{"formula": "C22H26N4O4", "sg": "P-1", "xc": "HSE", "theoretical minimum vertical gap between the valence and conduction bands [eV]": 5.30, "theoretical band gap including spin-orbit coupling [eV]": 5.22}
{"formula": "CuI2Br4", "sg": "P1", "xc": "r2SCAN+rVV10", "theoretical minimum vertical gap between the valence and conduction bands [eV]": 0.35, "theoretical band gap including spin-orbit coupling [eV]": 0.00}
{"formula": "Sn3I4Br2", "sg": "P-3m1", "xc": "HSE", "theoretical minimum vertical gap between the valence and conduction bands [eV]": 2.29, "theoretical band gap including spin-orbit coupling [eV]": 2.10, "theoretical E_g^dir (with SOC) [eV]": 2.10}
{"formula": "V2GaLaO8", "sg": "P-3m1", "xc": "HSE", "theoretical minimum vertical gap between the valence and conduction bands [eV]": 5.10, "theoretical band gap including spin-orbit coupling [eV]": 4.88}
{"formula": "AlSrCsSe3", "sg": "Cmcm", "xc": "r2SCAN+rVV10", "theoretical minimum vertical gap between the valence and conduction bands [eV]": 2.16}
{"formula": "C17H12N2O4", "sg": "P-1", "xc": "HSE", "theoretical minimum vertical gap between the valence and conduction bands [eV]": 2.84, "theoretical band gap including spin-orbit coupling [eV]": 2.76}
{"formula": "YbGdS3", "sg": "Cmcm", "xc": "HSE", "theoretical minimum vertical gap between the valence and conduction bands [eV]": 1.70}
{"formula": "MgSnF6", "sg": "Fm-3m", "xc": "HSE", "theoretical minimum vertical gap between the valence and conduction bands [eV]": 7.58, "theoretical band gap including spin-orbit coupling [eV]": 7.57, "theoretical E_g^dir (with SOC) [eV]": 7.57}